Computed values

| Compound | Symmetry | Method | Remark | Result |
|---|---|---|---|---|
| hexagonal Ta2W2MoN5 | P-6m2 | r2SCAN | doubtful: the cell's symmetry or starting geometry may have kept it from a lower structure | lattice constant c 14.40 Å |
| K2MnCl6 | Fm-3m | r2SCAN | - | magnetic moment 0.3 Bohr magnetons per atom |